According to TASK, MoSSe in P63mc has a hole eff. mass (directional harmonic avg.) of 0.726 m_0.

At the PBE level, Ta₃CN₂ in Amm2, No. 38 (ε_biax = +0.5% in the (010) plane) shows an average volume per atom of 11.7 Å³/atom.

At the PET-MAD-S 1.6 (machine-learned potential) level, Li12Au4SO11 in Amm2 (+1.5% uniaxial strain along [010]) shows a strain energy of 0.835 meV atom⁻¹ and a uniaxial stress (tension positive) of 1.575 GPa.

At the SevenNet-l3i5 (machine-learned potential) level, ScTaO4 in Cmc21 shows a lowest zone-center optical phonon frequency (negative if imaginary) of 28.20 cm^-1.